H in Rh–8 ppm Ir at 135 °C and +1.2 GPa / DFT-PBE (remark: positive pressure is hydrostatic tension) / energy barrier to migration 0.471 eV / binding energy of the trapping center -0.0124 eV
H in Mo with 10 ppm Sc at 220 °C and +0.8 GPa / DFT-PBE (remark: positive pressure is hydrostatic tension) / energy barrier to migration 0.119 eV / binding energy of the trapping center 0.264 eV
H in Rh–2 ppm Pt at 135 °C and +1.5 GPa / VASP (PBEsol) (remark: positive pressure is hydrostatic tension) / energy barrier to migration 0.543 eV / binding energy of the trapping center 0.0128 eV / log₁₀[D_app/(m² s⁻¹)] -13.01 / log10 of the permeability P in mol m^-1 s^-1 Pa^-0.5 -14.07
hydrogen at 300 °C in copper with 2000 ppm added yttrium / VASP (PBEsol) / energy barrier to migration 0.410 eV / binding energy of the trapping center 0.0872 eV / log10 of the apparent solubility constant in mol/(m³ Pa^(1/2)) -2.89 / log10 of the permeability P in mol m^-1 s^-1 Pa^-0.5 -12.79
hydrogen at 150 °C in copper with 100 ppm added zirconium / our DFT code (LDA) / energy barrier to migration 0.406 eV / binding energy of the trapping center 0.107 eV
hydrogen at 290 °C in copper with 100 ppm added titanium / DFT-PBE / energy barrier to migration 0.355 eV / binding energy of the trapping center 0.177 eV
H in W with 8 ppm Nb at 280 °C / DFT-PBE / energy barrier to migration 0.159 eV / binding energy of the trapping center 0.157 eV
H in Cu with 100 ppm Sc at 300 °C / VASP (PBEsol) / energy barrier to migration 0.410 eV / binding energy of the trapping center 0.0670 eV